## amorphous In-Ga-Zn-O (In:Ga:Zn = 2:3:1), O atom (bonded to 2 In and 2 Zn at 1.90 to 2.23 Å), defect-free quenched configuration #6
LAK on r²SCAN geometries results
remark: such values missed their lab check; a learned potential made the glass
quadrupole coupling C_Q of ¹⁷O: -1.62 MHz

## otherwise clean Ge(001)-2×1, reaction NH* → N* + H* (decomposition of an adsorbed fragment; the group's H moves to a surface Ge atom that is bonded to its site) bridging neighbouring atoms of two dimers in one row (Ge and Ge), 2.56 nm² cell
HSE06-D3(BJ)//r²SCAN+rVV10 results
remark: r2SCAN+rVV10 missed its lab check on barriers; the surface rearranged as it relaxed
activation barrier: 2.60 eV
reverse barrier: 1.46 eV

## the reaction CoCl2* → CoCl* + Cl* on Co/Si-terminated CoSi(100) precovered with 13.7 Si per nm², 1.17 nm² cell
optB88-vdW//rev-vdW-DF2 results
remark: this method puts whole depositions too far uphill; it may split as it lands; the surface itself rearranges; the layer rearranges into a higher form than its reference, and a lower one may exist
reaction energy (each species adsorbed separately): -0.78 eV

## the gas-phase protolysis ScCl3 + CH3C(O)OH → Sc(CH3C(O)O)Cl2 + HCl
PBE0-D3(BJ)//ωB97X-D3(BJ) results
remark: the same calculation in ωB97M-V missed its lab check on activation energies; the saddle lies below the separated products
activation enthalpy at 298 K (from separated reactants, singlet path): -82.3 kJ/mol

## amorphous In-Ga-Zn-O (In:Ga:Zn = 3:2:1), Zn atom (bonded to 4 O; 3.19 Å from the defect) at interstitial H (charge -1; as H on metal; nearest metals In at 1.8 Å, In at 1.9 Å, Ga at 2.9 Å, Ga at 3.0 Å and Ga at 3.1 Å)
LAK on r²SCAN geometries results
remark: such values missed their lab check; a learned potential made the glass; usually not the lowest form at this charge; includes a lasting rearrangement of the glass; the sign means little, as η is near 1
quadrupole coupling C_Q of ⁶⁷Zn: 18.8 MHz

## a-InGaO (In:Ga = 1:1), In atom (bonded to 5 O; 3.61 Å from the defect) at interstitial H (charge +1; as a hydroxyl; nearest metals In at 2.7 Å, In at 2.7 Å, In at 2.8 Å, Ga at 3.0 Å and Ga at 3.4 Å)
r²SCAN results
remark: such values missed their lab check, which had only other elements; a learned potential made the glass
quadrupole coupling C_Q of ¹¹⁵In: 248 MHz
field-gradient asymmetry η: 0.48

## perovskite BaTiO3 with 1 La for Ba and 1 Ga for Ti in 8 formula units, one quasi-random cell, stress-free, space group R3m, pseudocubic axes a ≤ b ≤ c
r²SCAN+rVV10 results
remark: this method missed its lab check; the cell is polar, so this may be a frozen ferroelectric's response
soft-mode frequency along a: 84 cm-1
soft-mode frequency along b: 84 cm-1
soft-mode frequency along c: 84 cm-1
soft-mode share of the ionic permittivity along a: 0.12
soft-mode share of the ionic permittivity along b: 0.12
soft-mode share of the ionic permittivity along c: 0.12

## S on Si sites at the (211) twin boundary in C11b WSi2, replacing the most tightly squeezed silicon atom, one solute atom for every 0.85 nm²
r²SCAN results
remark: not checked against measurements
segregation energy from a substitutional site in bulk WSi2 (negative if bound): -0.96 eV

## reaction SiBr3Cl* → SiBr2Cl* + Br* on HfSi(210)
non-spin-polarized r²SCAN+rVV10//rev-vdW-DF2 in VASP results
remark: the same calculation in rev-vdW-DF2 missed its lab check; these minima needn't be the lowest
forward barrier from the local minimum just before the transition state: 0.202 eV
reverse barrier from the local minimum just after the transition state: 1.454 eV

## surface-hydroxylated m-ZrO2(001) (7.5 OH_br/nm²), Si atom (in C3H9Si; bonded to 3 C, and to O of the surface) of the adsorbed product of the step O-H* + SiMe3(NMe2) → O-SiMe3* + HNMe2, adsorbed at a surface density of 0.93 × 10¹⁴ per cm²
r²SCAN on r²SCAN+rVV10 geometries results
remark: the product may have lower forms
Bader charge of Si (ground state): 2.91 e
Bader charge of Si (with the core hole, counting its charge): 2.27 e
adsorbate's gain of Bader electrons with the core hole (which overstates the charge transfer): 0.24

## the gas-phase ligand exchange SiH(CH3)3 + Si(CH3)3(N(CH3)2) → SiH(CH3)2(N(CH3)2) + Si(CH3)4
ωB97M-V//ωB97X-D3(BJ) results
remark: not checked against measurements
activation enthalpy at 298 K (from separated reactants, singlet path): 221.1 kJ/mol

## beta-gallium(III) oxide, Ag dopant on a Ga site, charge -1, spin 1/2, on the Ga site with 6 O at a mean 2.00 Å, about C1 symmetry, nucleus: O with 2 Ga at 1.80 Å and 1 Ag at 2.08 Å, 2.08 Å from the atom with the most spin
HSE06 results
isotropic ¹⁷O hyperfine coupling a: -79.8 MHz
axial ¹⁷O hyperfine coupling b (A∥ = a + 2b): -15.8 MHz
quadrupole coupling eQVzz/h of ¹⁷O: 7.11 MHz
field-gradient asymmetry η: 0.03
net spin on the atom (in its Voronoi cell): 0.096 electrons
net s spin on the atom (in its PAW sphere): 0.010 electrons

## a-InGaO (In:Ga = 2:1), In atom (bonded to 6 O at 2.09 to 2.28 Å), defect-free quenched configuration #6
LAK on r²SCAN geometries results
remark: such values missed their lab check, which had only other elements; a learned potential made the glass
quadrupole coupling C_Q of ¹¹⁵In: -95 MHz

## an O vacancy in a stack of amorphous Al2O3 between W(110) electrodes with 6.2 more O per nm², 5.7 Å from the electrode's outer plane at interface 2, in the amorphous Al2O3, at a site bonded to 3 Al, 8.8×10¹³ per cm²
LAK results
remark: one site in one model; unstable Bader basins
number of Bader electrons that the electrode gains from the defect: 0.01

## amorphous SiO2 with 4.1 × 10¹⁴ OH groups/cm², reaction O-H* + O-B(OEt)2* → (O)2B(OEt)* + EtOH (later ligand exchange; following O-H* + B(OEt)3 → O-B(OEt)2* + EtOH; the grafted B is bonded to one O of the surface), A_cell = 1.45 nm²
RPBE//r²SCAN+rVV10 results
remark: not checked against measurements; one patch of a glass that a learned potential made
reaction energy (to the separated products): 0.25 eV
reaction energy (to the adsorbed products, before desorption): 0.67 eV
desorption energy of the gaseous product: -0.43 eV

## diamond (carbon), defect pair of a substitutional Mg dopant and a C vacancy, charge -1, spin 3/2, about C2h symmetry, nucleus: C with 4 C at 1.54 to 1.55 Å, 2.42 Å from the atom with the most spin, mean of 4 alike
HSE06 results
remark: the ground state is unsure
isotropic ¹³C hyperfine coupling a: 7.96 MHz
axial ¹³C hyperfine coupling b (A∥ = a + 2b): 1.43 MHz
net spin on the atom (in its Voronoi cell): 0.030 electrons
net s spin on the atom (in its PAW sphere): 0.004 electrons
net p spin on the atom (in its PAW sphere): 0.020 electrons

## O vacancy near the interface of a-Al2O3 on ML WSe2, 4.1 Å deep in the a-Al2O3 layer measured from interface 1, bonded to 4 Al
HISS results
remark: one site in one model; shallow levels aren't counted; includes a wider rearrangement of the stack; a lower structure may be missing
stable charge across the gap of monolayer WSe2: 2 e

## amorphous InGaZn4O7 with an amorphous HfO2 overlayer, O atom (bonded to 3 Hf at 1.95 to 2.24 Å; 5.6 Å into the amorphous HfO2 from the interface) in a stack
PBEsol ΔSCF on HSE06 geometries results
remark: atoms' shifts narrowly missed their lab check; one small model of the interface
core-level O 1s binding-energy shift (relative to the mean line inside the amorphous HfO2): 0.33 eV
initial-state part of the O 1s shift (relative to the mean line inside the amorphous HfO2): 0.25 eV
final-state (screening) part of the O 1s shift (relative to the mean line inside the amorphous HfO2): 0.08 eV

## amorphous In-Ga-Zn oxide (In:Ga:Zn = 3:1:2), O atom (bonded to 3 In and 1 Zn; 2.79 Å from the defect) at an O vacancy (charge 0; the missing O was bonded to 4 In; nearest metals In at 2.0 Å, In at 2.1 Å, In at 2.2 Å, In at 2.6 Å and Ga at 3.5 Å)
HSE06 on r²SCAN geometries results
remark: such values missed their lab check; a learned potential made the glass; includes a lasting rearrangement of the glass
quadrupole coupling C_Q of ¹⁷O: 3.36 MHz

## cubic ZrN (zirconium mononitride) (space group Fm-3m), Br at a vacancy trap on the Zr sublattice, 6 N and 4 Zr around the Br atom, energy to form the vacancy counted, Br2 gas as the Br source, removed Zr placed in a pure Zr reservoir
r²SCAN results
remark: not checked against measurements
solution energy (without zero-point energy): 6.82 eV
solution energy (with zero-point energy): 6.85 eV

## gaseous ScH(NEtMe)2, name: bis(ethylmethylamido)hydridoscandium
binary-encounter-Bethe (BEB) theory on Hartree-Fock orbitals with an ωB97M-V threshold results
remark: not checked against measurements
peak total electron-impact ionization cross section: 24.8 Å²
electron energy at the peak of the ionization cross section: 74 eV

## gas-phase protonolysis TS for SiF4 + (CH3)3CNH2 → SiF3NHC(CH3)3 + HF, on the singlet potential energy surface
ωB97X-D3(BJ) results
H-F distance (forming bond): 1.15 Å
H-F Mayer bond order (forming bond): 0.50

## a 4-atom Nb cluster on hydroxylated α-Al2O3(0001), with 15.3 bridging OH per nm², lowest heaped or upright form
r²SCAN+rVV10 results
shortest Nb-Nb distance within the cluster: 2.26 Å
shortest distance to a surface O atom: 2.22 Å
net Bader charge on the cluster: 0.27 e
net Hirshfeld spin moment on the cluster: 0.1 μB
adhesion energy against the free cluster frozen in this shape (positive if bound): 2.86 eV

## TaBr5* → TaBr4* + Br* on Al3Ta(110), Al-terminated, 3.6 CH3CH(CH2)CH3 nm⁻² precoverage, slab cell with a surface area of 1.4 nm²
harmonic transition-state theory on r²SCAN+rVV10//rev-vdW-DF2 results
remark: the same calculation in rev-vdW-DF2 missed its lab check on clean surfaces' barriers; the layer rearranges into a higher form than its reference, and a lower one may exist; any barrier to entering the layer is left out; may be too fast, as any rise to the separated fragments isn't counted
log10 of the reaction probability per collision from the gas (300 °C, if the layer doesn't block it): -4.1

## cubic CoAl (cobalt aluminide) (space group Pm-3m), cobalt atoms randomly occupying aluminum lattice sites, 6% of Al sites or 2.8 defects per 100 total sites, initial magnetic moments parallel
PBEsol results
typical distance from Al to the nearest Al: 2.81 Å
typical distance from Al to the nearest Co: 2.44 Å
typical distance from Co to the nearest Co: 2.81 Å

## cubic Au (gold) (space group Fm-3m), free-standing (111) slab, 0.71 nm thick,, 3 atomic layers thick, top surface covered by an ordered chlorine overlayer at 6.8 atoms nm⁻²
r²SCAN results
height of Cl above the film's highest atom: 2.00 Å
shortest distance from adsorbed Cl to Au: 2.51 Å

## a-GaZnO (Ga:Zn = 1:1), Ga atom (bonded to 5 O; 3.04 Å from the defect) at an O vacancy holding two H (charge +2; as one H on metal and a hydroxyl; the missing O was bonded to 1 Ga and 2 Zn; nearest metals Ga at 1.7 Å, Zn at 2.1 Å, Zn at 2.1 Å, Zn at 2.9 Å and Zn at 3.8 Å)
HSE06 on r²SCAN geometries results
remark: such values missed their lab check; a learned potential made the glass
quadrupole coupling C_Q of ⁷¹Ga: 7.6 MHz

## bare GaAs(110), C atom (bonded to 3 H and Pt; C-Pt 2.03 Å) of intact adsorbed Pt(MeCp)Me3, coverage 0.74 per nm²
PBEsol ΔSCF on r²SCAN+rVV10 geometries results
remark: its lab check passed, but had no case like this; partly dissociated, with a bond stretched by over 18%; less sure, as electrons probably drifted into a level that the hole pulls down
core-level C 1s binding energy (from the vacuum level of the adsorbate-free surface, calibrated to one measured line): 289.54 eV

## freestanding Hf0.5Zr0.5O2 membrane with (101) faces and 6 cation layers, derived from the tetragonal P42/nmc polymorph, indexed on a 3.6 × 3.6 × 5.2 Å cell, Hf and Zr in alternate planes, bare, 2 Sc for Hf and 1 O vacancy per 45 Å² cell, dopants in the outermost cation layer
LDA on r²SCAN+rVV10 geometries results
remark: the same calculation in r2SCAN+rVV10 missed its lab check; the doped film is only metastable; the doped film is only metastable with the dopants in the middle; includes a rearrangement of a face with the dopants in the middle
segregation energy from the film's middle (negative if favorable): -0.493 eV per Sc

## interstitial H in amorphous In-Al-Zn oxide (In:Al:Zn = 3:1:2), charge -1, as a hydroxyl whose O is bonded to Zn at 2.11 Å, In at 2.25 Å, Zn at 2.27 Å, with the next O 2.39 Å from H
r²SCAN results
remark: a learned potential made the glass; this method's wavenumbers just missed their lab check
harmonic O-H stretch wavenumber: 3724 cm-1
O-H bond length: 0.967 Å
Bader charge of H: 0.57 e

## amorphous In-Ga-Zn-O (In:Ga:Zn = 4:1:1), In atom (bonded to 6 O at 2.04 to 2.38 Å), defect-free quenched configuration #6
r²SCAN with semicore states results
remark: such values missed their lab check, which had only other elements; a learned potential made the glass
quadrupole coupling C_Q of ¹¹⁵In: -370 MHz

## SrTiO3 in the amorphous state, reaction Sr-O + HCl → Sr-Cl + H-O of one molecule with one Sr-O bond, a single representative Sr–O bond, 2.5 Å, whose attacked Sr has 8 O nearest neighbours and whose leaving O has 1 Ti and 3 Sr at angles of 94°, 106° and 114° to it, initial bare state
r²SCAN+rVV10 results
remark: a learned potential made the glass
Bader charge of the attacked Sr: 1.59 e
Bader charge of the leaving O: -1.28 e